DFT results

crystal  symmetry  theory  result
tetragonal Tl4SiO4  P4_2/n  r2SCAN, averaged at 300 K  average effective mass of holes 1.47 m0
tetragonal Pd4AuTl2Se2 (palladium gold thallium selenide)  P4/mmm  r2SCAN+rVV10  average volume per atom 20 Å^3/atom